First-principles data

a-SiO2 with a surface OH coverage of 4.1 per nm², RuO4 adsorbed on a full inhibitor layer of 2,2,6,6-tetramethyl-3,5-heptanedione (enol) (bound by Hthd + OH* → C11H19O2* + H2O; 1.4 per nm²), less one molecule per cell,, in-plane cell area 1.45 nm² | transition-state theory on r2SCAN+rVV10 (remark: not checked against measurements; one patch of a glass that a learned potential made; the slab has a lower form; with estimated vibrations) | Arrhenius activation energy of molecular desorption (250 °C) 0.50 eV | log10 of the prefactor of molecular desorption in s⁻¹ (250 °C) 15.4 | log10 of the rate constant of molecular desorption in s⁻¹ (150 °C) 9.5 | log10 of the rate constant of molecular desorption in s⁻¹ (250 °C) 10.6 | log10 of the rate constant of molecular desorption in s⁻¹ (350 °C) 11.4
bare Mo(110), tetrakis(dimethylamido)hafnium adsorbed on a full inhibitor layer of acetic acid (bound by AcOH → C2H3O* + O* + ½ H2; 3.9 per nm²), 1.54 nm² cell | transition-state theory on r2SCAN+rVV10 (remark: not checked against measurements; with estimated vibrations) | Arrhenius activation energy of molecular desorption (250 °C) 0.83 eV | log10 of the prefactor of molecular desorption in s⁻¹ (250 °C) 19.1 | log10 of the rate constant of molecular desorption in s⁻¹ (150 °C) 9.2 | log10 of the rate constant of molecular desorption in s⁻¹ (250 °C) 11.1 | log10 of the rate constant of molecular desorption in s⁻¹ (350 °C) 12.4
amorphous HfO2 with 6.7 OH per nm², dichlorobis(cyclopentadienyl)hafnium adsorbed on a full inhibitor layer of butanethiol (bound by BuSH + OH* → C4H9S* + H2O; 3.3 per nm²), 1.19 nm² cell | transition-state theory on rev-vdW-DF2//r2SCAN+rVV10 (remark: not checked against measurements; one patch of a glass that a learned potential made; with estimated vibrations) | Arrhenius activation energy of molecular desorption (250 °C) 0.63 eV | log10 of the rate constant of molecular desorption in s⁻¹ (150 °C) 10.2 | log10 of the rate constant of molecular desorption in s⁻¹ (250 °C) 11.6 | log10 of the rate constant of molecular desorption in s⁻¹ (350 °C) 12.6
β-Si3N4(0001) with 6.0 OH/nm² and 6.0 NH/nm², trichloro(cyclopentadienyl)hafnium adsorbed, in-plane cell area 1.50 nm² | transition-state theory on optB88-vdW//r2SCAN+rVV10 (remark: not checked against measurements; includes a surface proton's move; the slab has a lower form) | Arrhenius activation energy of molecular desorption (250 °C) 1.16 eV | log10 of the rate constant of molecular desorption in s⁻¹ (150 °C) 5.0 | log10 of the rate constant of molecular desorption in s⁻¹ (250 °C) 7.6 | log10 of the rate constant of molecular desorption in s⁻¹ (350 °C) 9.4 | log10 of the rate constant of molecular desorption in s⁻¹ (450 °C) 10.7
clean W(110), HfCl4 adsorbed on a full inhibitor layer of 2,2,6,6-tetramethyl-3,5-heptanedione (enol) (bound by Hthd → C11H19O2* + ½ H2; 1.3 per nm²), less one molecule per cell,, in-plane cell area 1.48 nm² | transition-state theory on rev-vdW-DF2//r2SCAN+rVV10 (remark: not checked against measurements; with estimated vibrations) | Arrhenius activation energy of molecular desorption (250 °C) 2.85 eV | log10 of the rate constant of molecular desorption in s⁻¹ (150 °C) -15.7 | log10 of the rate constant of molecular desorption in s⁻¹ (250 °C) -9.2 | log10 of the rate constant of molecular desorption in s⁻¹ (350 °C) -4.8
pristine TiN(100), phenol adsorbed, in-plane cell area 1.16 nm² | transition-state theory on optB88-vdW//r2SCAN+rVV10 (remark: not checked against measurements) | Arrhenius activation energy of molecular desorption (250 °C) 0.98 eV | log10 of the rate constant of molecular desorption in s⁻¹ (150 °C) 5.6 | log10 of the rate constant of molecular desorption in s⁻¹ (250 °C) 7.8 | log10 of the rate constant of molecular desorption in s⁻¹ (350 °C) 9.3 | log10 of the rate constant of molecular desorption in s⁻¹ (450 °C) 10.4
clean Pt(111), MoO2Cl2 adsorbed, in-plane cell area 1.07 nm² | transition-state theory on optB88-vdW//r2SCAN+rVV10 (remark: not checked against measurements; its electronic state is in doubt; the adsorbed molecule has a nearly broken bond) | Arrhenius activation energy of molecular desorption (250 °C) 1.10 eV | log10 of the rate constant of molecular desorption in s⁻¹ (150 °C) 4.5 | log10 of the rate constant of molecular desorption in s⁻¹ (250 °C) 7.0 | log10 of the rate constant of molecular desorption in s⁻¹ (350 °C) 8.7 | log10 of the rate constant of molecular desorption in s⁻¹ (450 °C) 9.9
clean Cu(111), H2O adsorbed on a full inhibitor layer of methanesulfonic acid (bound by MeSO3H → CH3SO3* + ½ H2; 5.4 per nm²), in-plane cell area 1.48 nm² | transition-state theory on r2SCAN+rVV10 (remark: this method missed its lab check on layers' densities and losses; includes a rearrangement of the surface) | Arrhenius activation energy of molecular desorption (250 °C) 0.51 eV | log10 of the prefactor of molecular desorption in s⁻¹ (250 °C) 16.9 | log10 of the rate constant of molecular desorption in s⁻¹ (150 °C) 10.7 | log10 of the rate constant of molecular desorption in s⁻¹ (250 °C) 11.9 | log10 of the rate constant of molecular desorption in s⁻¹ (350 °C) 12.7